Calculated properties

According to transition-state theory on PBEsol with r2SCAN+rVV10's prefactor, a Zn monomer at a close-packed step on Cu(100) (remark: the same calculation in r2SCAN+rVV10 missed its lab check on barriers) has a Γ$_{edge}$ per path for hops along the step foot at 25 °C of 2.7e+07 s⁻¹, a Γ$_{edge}$ per path for hops along the step foot at 100 °C of 2.9e+08 s⁻¹, a Γ$_{edge}$ per path for hops along the step foot at 250 °C of 4.3e+09 s⁻¹ and a Γ$_{edge}$ per path for hops along the step foot at 400 °C of 1.9e+10 s⁻¹.

According to binary-encounter-Bethe (BEB) theory on G0W0 levels//ωB97X-D3(BJ), gaseous SiCl(OH)2 (name: chlorodihydroxosilicon) (remark: not checked against measurements) has a total EI cross section (10 eV) of 0.106 Å², a total EI cross section (12 eV) of 0.294 Å², a total EI cross section (15 eV) of 1.25 Å², a total EI cross section (20 eV) of 3.40 Å², a total EI cross section (30 eV) of 6.58 Å² and a total EI cross section (50 eV) of 9.36 Å².

At the r2SCAN level, the N$_{\mathrm{O}}$-Ta$_{\mathrm{Hf}}$ associate in baddeleyite-type hafnia (in its lowest form at each charge) (remark: the supercell may bias an open shell's anisotropy; not checked against measurements) shows a lowest eigenvalue of the elastic dipole tensor in charge state -1, with the Fermi level at the VBM (positive for lattice expansion) of -2.6 eV, an intermediate principal value of the elastic dipole tensor (positive = expansive) for charge state -1, Fermi level at the VBM of -1.7 eV and a maximum principal elastic dipole, charge -1, E$_F$ − E$_{VBM}$ = 0 (positive for expansion) of 4.5 eV.

According to r2SCAN+rVV10, the band of the antisymmetric W-C stretch of C bonded to O and W (one mode per cell) at the reacting site after the step W(CO)6 → W(CO)5* + CO* on bare Ru(0001) (1.0 nm² cell) (remark: not checked against measurements; the product may have lower forms) has an IR intensity per cell with the field normal to the surface of 0.2 km/mol.

At the PBEsol level, the band of the O-H stretch of weakly hydrogen-bonded OH bonded to Si (one mode per cell) at the reacting site after the step O-HfCl3* + MeNH2 → O-HfCl2(NHMe)* + HCl (earlier: HfCl4 binds at O-H and loses Cl as HCl) on alpha-cristobalite SiO$_2$ (101) surface carrying 4.9 × 10¹⁴ single silanols/cm² (1.6 nm² cell) (remark: such values missed their lab check in r2SCAN+rVV10; another conformer than in r2SCAN+rVV10; the product may have lower forms) shows a harmonic vibrational frequency of 3698 cm^-1.

At the HSE06 level, an As vacancy near the pseudomorphic In$_{0.5}$Al$_{0.5}$As/In$_{0.5}$Ga$_{0.5}$As(001) interface (5.1 Å into the In0.5Al0.5As from interface 1, at a site bonded to 2 Al + 2 In) (remark: one site in one model; one charge is only metastable; includes a wider rearrangement of the stack; this method missed its lab check; includes rebonding) shows an ε$_{vert}$(-2→-1) − E$_{VBM}$(In$_{0.5}$Ga$_{0.5}$As) of 0.72 eV, a structural relaxation energy after vertical charging, q = -2 to q = -1 of 0.58 eV and a configuration coordinate displacement ΔQ for the -1/-2 transition of 13.6 amu^½ Å.

According to HSE06, O interstitial adjacent to the Ga-terminated GaAs(001)/Al$_2$O$_3$ interface (6.2 Å into the amorphous Al2O3 from interface 1, the upper cation-terminated (001) face of GaAs against Al2O3, bonded to 1 Al + 1 O at charge 0, bonded to 3 Al at charge -2) (remark: one site in one model; shallow levels aren't counted; the defect moves or rebonds away from this site; its depth differs with its charge) has a lowest-energy charge state over the entire GaAs bandgap of -2 e.

According to optB88-vdW//rev-vdW-DF2, Cl adatom on Si-terminated Mo$_3$Si(110) at an Si precoverage of 17.7 nm⁻² (1.35 nm² cell) (remark: the same calculation in rev-vdW-DF2 missed its lab check on clean surfaces; the search may have missed a lower arrangement of the layer) has an E$_{ad}$ (negative = bound) of -3.52 eV and a change in adsorption energy relative to the clean surface (positive = weaker binding) of -0.20 eV.

According to harmonic transition-state theory on rev-vdW-DF2, the reaction CH3CNC(CH)CH2* → CH2C(CH)N* + CH3C* on Al/Cu-terminated θ-CuAl2(101) (remark: this method missed its lab check on barriers; the surface itself rearranges) has a log10 k$_{fwd}$ (s⁻¹) at 200 °C of 4.0, a log10 k$_{fwd}$ (s⁻¹) at 300 °C of 5.5 and a log10 k$_{fwd}$ (s⁻¹) at 400 °C of 6.6.

At the PBE0-D3(BJ)//ωB97X-D3(BJ) level, the gas-phase reaction SiHI$_2$CH$_3$ + HI → SiHI$_3$ + CH$_4$ (remark: the same calculation in ωB97M-V missed its lab check on activation energies) shows a 298 K activation enthalpy for the singlet channel measured from the separated-reactant asymptote of 165.8 kJ mol⁻¹.

At the r2SCAN+rVV10 level, the reaction Y(CH3)3* → Y(CH3)3(g) at the added Y atom (originally bonded to 6 F) on YF$_3$(010) with a single YF$_3$ unit added (1.66 nm² cell) (remark: not checked against measurements) shows an energy cost of releasing the etch product from the surface into the gas phase of 2.68 eV.

According to r2SCAN, Nb on Si's site in TiSi2 (Cmcm) (the lowest of the inequivalent sites) (remark: not checked against measurements) has a defect formation energy of dissolved Nb, chemical potentials fixed by bulk Nb and bulk Si of 0.95 eV.

According to r2SCAN, a Ga atom (bonded to 4 O at 1.82 to 1.87 Å) in Ga$_2$O$_3$ with an amorphous structure (defect-free, quenched sample 7) (remark: such values missed their lab check; a learned potential made the glass) has a C_Q(⁷¹Ga) of -14.3 MHz and a η$_Q$ of 0.48.

At the HSE06 level, H_i near the HfO$_2$/GaN(0001) interface (1.3 Å into the amorphous HfO2 from interface 1, the Ga face, (0001), of GaN against HfO2, bonded to 1 O at charge +1, bonded to 2 Hf at charge -1) (remark: one site in one model; one charge is only metastable; the H stays a proton, with its electrons on the stack's own atoms; this method missed its lab check; includes rebonding) shows an ε$_{vert}$(0→+1) − E$_{VBM}$(GaN) of 2.74 eV, a structural relaxation energy after vertical charging, q = 0 to q = +1 of 1.43 eV and a configuration coordinate displacement ΔQ for the +1/0 transition of 7.8 amu^½ Å.

At the r2SCAN level, an unsupported (0001) film with a thickness of 3.02 nm, made of molybdenum phosphide (P-6m2) (19 atomic layers, both faces Mo-terminated, with 5.5 O atoms/nm² adsorbed in an ordered layer on the top face) shows a N(E$_F$) per atom of the conductor of 0.456 states/(eV atom).

According to r2SCAN on rescaled PBEsol geometries, a free-standing 0.73 nm thick (110) film of Ni (Fm-3m) (6 atomic layers, 300 K, current along [1-10]) (remark: not checked against measurements) has a Sharvin conductance per unit width of 14.7 G₀/nm, a ballistic conductance per unit area of 1.55 ×10¹⁵ S/m², a ballistic conductance per unit area relative to bulk of 0.911, a σ/σ$_{bulk}$ (same constant τ) of 0.964 and a ratio of majority-spin to total ballistic conductance of 35 %.

At the HISS level, Co on Ti's site in anatase TiO2 (I41/amd) (net spin 2 μB at charge +1 and 1 μB at charge 0) (remark: the same atoms are lower as another defect; the host itself traps this carrier about as well; this method missed its lab check) shows a (+/0) CTL above the VBM of 1.39 eV and a (+/0) CTL below the CBM of 3.07 eV.

At the B2GP-PLYP-D3(BJ)//ωB97X-D3(BJ) level, the gas-phase dissociative ionization e⁻ + SnCl2(NMe2)2 → SnCl2(NMe2) + NMe2⁺ (rearranged) + 2 e⁻ (remark: not checked against measurements) shows an E$_{th}$ (thermochemical, 0 K) of 7.90 eV.

According to RPBE, a single Cl adatom on Al(110) (remark: not checked against measurements) has an adsorption energy relative to the free atom (negative = bound) of -3.631 eV.

At the HSE06 level, interstitial O near the Si$_4$O$_5$N$_2$/Si(001) interface (1.4 Å into the Si from interface 1, bonded to 2 Si at charge 0) (remark: one site in one model; shallow levels aren't counted; the defect moves or rebonds away from this site) shows a charge state stable for all Fermi levels in the Si band gap of 0.00 e.

At the PBEsol on r2SCAN geometries level, Ta diffusing by the vacancy mechanism in AlSc (Pm-3m) (on Al's site, paired with a vacancy of Al) (remark: not checked against measurements) shows a solute–vacancy binding energy (positive = attractive) of -0.14 eV.

At the ωB97M-V//r2SCAN+rVV10 level, trisilylamine adsorbed on Si(111), with one Cl on each top Si atom (coverage 0.87 per nm², intact) (remark: not checked against measurements) shows an energy of adsorption, negative when adsorption is favorable of -0.42 eV.

According to HSE06, the Hf$_{\mathrm{Al}}$-Va$_{\mathrm{O}}$ associate in α-aluminum oxide (R-3c) (in its lowest form at each charge) (remark: not checked against measurements) has a defect relaxation volume for q = 0 of 7.6 Å3.

At the HISS level, C on O's site near the interface of amorphous HfO2 on amorphous InGaZnO4 (1.0 Å into the amorphous InGaZnO4 from interface 2) (remark: one site in one model; the glass itself may hold the carrier; includes a wider rearrangement of the stack; the same calculation in HSE06 missed its lab check) shows a trap energy E$_T$ − E$_V$ for the +6/+4 transition, with respect to the a-InGaZnO$_4$ valence band of 3.42 eV.

At the HSE06 on r2SCAN+rVV10 geometries level, wurtzite-structure AlN containing 16.7 at.% magnesium and 16.7 at.% titanium relative to total cations ((0001) film at +2% biaxial strain, one quasi-random Al32Mg8Ti8N48 cell, lowest unconstrained path found for polarization reversal in 48 formula units) (remark: not checked against measurements) shows a ΔE$_{sw}$ (switching barrier) of 58.4 meV per formula unit.

According to PBEsol on rescaled r2SCAN geometries, an excess nitrogen atom in a-Ru$_{37}$Ta$_{37}$N$_{26}$ (mean over cells, without zero-point energy) (remark: not checked against measurements; exchange with the host's own atoms wasn't searched, and may be easier; for H in metallic glasses such barriers are mostly above the measured ones; a learned potential made the glass) has an activation energy for permeation per atom relative to N$_2$ gas of 0.71 eV and an activation barrier for diffusion of 2.10 eV.

According to PBEsol on HSE06 geometries, the Cd$_{\mathrm{Ga}}$-Mg$_{\mathrm{Ga}}$ associate in zinc-blende gallium(III) phosphide (charge -1, spin 1/2, about Cs symmetry, nucleus: P with 3 Ga at 2.33 to 2.35 Å and 1 Mg at 2.48 Å, 3.89 Å from the atom with the most spin) (remark: the isotropic part lacks core polarization; in a test radical the isotropic part was over 25% off the all-electron value) has an isotropic ³¹P hyperfine coupling constant of 35.9 MHz and a ³¹P dipolar HFC A$_{dip}$ (A∥ = A$_{iso}$ + 2A_dip) of 26.2 MHz.

According to r2SCAN+rVV10, the band of the rock of CH3 bonded to N (the 3rd highest in wavenumber of 4 such; one mode per cell) at the reacting site before the step NMe2* → MeN=CH2* + H* (earlier: NMe2 is adsorbed alone) on bare molybdenum (110) substrate (1.1 nm² cell) (remark: such values missed their lab check in r2SCAN+rVV10) has a harmonic vibrational frequency of 1072 cm^-1 and a harmonic frequency of the deuterated isotopologue (D replacing H) of 826 cm^-1.

At the r2SCAN level, Os diffusing by the vacancy mechanism in niobium monocarbide (Fm-3m) (on C's site, paired with a vacancy of C) (remark: not checked against measurements) shows a solute–vacancy binding energy (positive = attractive) of -0.01 eV.

According to transition-state theory with Eckart tunneling on ωB97M-V//ωB97X-D3(BJ), the exchange reaction GeCl$_4$(g) + BBr$_3$(g) → GeBrCl$_3$(g) + BBr$_2$Cl(g) (remark: not checked against measurements) has a log₁₀ of the second-order rate constant (cm³ molecule⁻¹ s⁻¹) in the infinite-pressure limit at 100 °C of -29.5, a log₁₀ of the second-order rate constant (cm³ molecule⁻¹ s⁻¹) in the infinite-pressure limit at 200 °C of -26.4, a log₁₀ of the second-order rate constant (cm³ molecule⁻¹ s⁻¹) in the infinite-pressure limit at 300 °C of -24.4 and a log₁₀ of the second-order rate constant (cm³ molecule⁻¹ s⁻¹) in the infinite-pressure limit at 400 °C of -22.9.

At the r2SCAN level, rhodium silicide (P2$_1$3) (B20 structure, in tension along [100], other stresses relaxed) shows an elastic strain energy per atom under a tensile strain of 1% of 0.9 meV/atom, an elastic strain energy per atom under a tensile strain of 2.5% of 5.1 meV/atom, an elastic strain energy per atom under a tensile strain of 3.8% of 10.9 meV/atom, an elastic strain energy per atom under a tensile strain of 4.4% of 14.3 meV/atom, an elastic strain energy per atom under a tensile strain of 5% of 17.9 meV/atom and an elastic strain energy per atom under a tensile strain of 5.4% of 20.4 meV/atom.

According to PBEsol on HSE06 geometries, a Be$_{\mathrm{In}}$ center in cubic indium(III) oxide (charge +1, spin 1, on the In site with 6 O at a mean 2.19 Å, about C1 symmetry, nucleus: In with 6 O at 2.12 to 2.27 Å, 2.23 Å from the atom with the most spin) (remark: a lower, rearranged state exists; the isotropic part lacks core polarization) has an A$_{iso}$(¹¹⁵In) of -39.0 MHz and an anisotropic ¹¹⁵In hyperfine interaction constant b (A∥ = a + 2b) of -1.19 MHz.